Computed values

Cu4CdZnSn2S8 (space group P-42m) by r2SCAN => shortest Cu–S distance 2.30 angstrom, shortest Zn–S distance 2.37 angstrom, shortest Sn–S distance 2.44 angstrom, shortest Cd–S distance 2.52 angstrom
IrNiO6Yb2 (space group C2/m) by r²SCAN+U => shortest Ir–O distance 1.98 angstrom, shortest Ni–O distance 2.00 angstrom, shortest Yb–O distance 2.22 angstrom
GaIrNbNi (space group I-4m2) by r2SCAN => shortest Nb–Ir distance 2.68 angstrom, shortest Nb–Ni distance 2.68 angstrom, shortest Ni–Ga distance 2.68 angstrom
BiBr6Gd (space group C2) by r²SCAN+rVV10 => shortest Gd–Br distance 2.83 angstrom, shortest Bi–Br distance 2.87 angstrom
TlBiMn2O6 (space group R3) by r²SCAN+U => shortest Mn–O distance 1.91 angstrom, shortest Tl–O distance 2.23 angstrom, shortest Bi–O distance 2.37 angstrom
CaGeBr4 (space group C2) by r²SCAN+rVV10 => shortest Ge–Br distance 2.64 angstrom, shortest Ca–Br distance 2.87 angstrom
WNi5Cu2 (space group I4/mmm) by r2SCAN => shortest Ni–Cu distance 2.49 angstrom, minimum Ni–Ni interatomic distance 2.50 angstrom, shortest W–Ni distance 2.50 angstrom
BaO8P2Pu (space group C2/m) by r2SCAN => shortest P–O distance 1.51 angstrom, shortest Pu–O distance 2.20 angstrom, shortest Ba–O distance 2.77 angstrom